bare θ-TaN(0001), ending in Ta, surface Ta atom (bonded to H and 3 N, and to O of the adsorbate; level with the adsorbate-free surface's top heavy atom) beside reacted hexafluoroacetylacetone (enol) (split into C5HF6O2 (on Ta) and H (on Ta)), adsorption density 1.12 nm⁻²
functional: r2SCAN+rVV10
remark: the surface is metastable, as it has a lower form; other products may be lower
d(Ta–H): 2.06 angstrom
smallest bonded Ta–N distance: 2.23 angstrom
Ta-N bond length (max): 2.26 angstrom
bond length between surface Ta and adsorbate O: 2.18 angstrom